* (1 0 0) HfFeNiSi2 surface [I-4m2], 7.4 Å thick: PBEsol+DMFT maximum PM-phase persistent d-shell moment 0.734 μ_B, instantaneous d-shell moment (maximum over sites) 1.827 μ_B, quasiparticle mass enhancement 1.468
* HfMnIr2 [Pmmm], neutral Ir-site vacancy (site 2 of 2), 32-site supercell: PBEsol+DMFT maximum PM-phase persistent d-shell moment 3.706 μ_B, instantaneous d-shell moment (maximum over sites) 3.847 μ_B
* La6Co2N [C2/m]: PBEsol+DMFT maximum PM-phase persistent d-shell moment 0.071 μ_B, instantaneous d-shell moment (maximum over sites) 1.405 μ_B, quasiparticle mass enhancement 1.049
* Pt7Ni2 [P-31m]: PBEsol+DMFT maximum PM-phase persistent d-shell moment 0.555 μ_B, instantaneous d-shell moment (maximum over sites) 1.066 μ_B, quasiparticle mass enhancement 1.537